Calculated properties

CdZn3Te4 (P1), neutral Zn vacancy (site 1 of 3), 32-atom cell, from the pure elements by r²SCAN+SOC (remark: doubtful: it includes the strain energy of another functional's geometry) → E_f 2.43 eV
orthorhombic GaPt2Ti (Pmmn, #59), neutral titanium-on-platinum antisite, 32-site supercell, all Δμ = 0 relative to the elemental phases by PET-OMat-S (machine-learned potential) → E_f 1.13 eV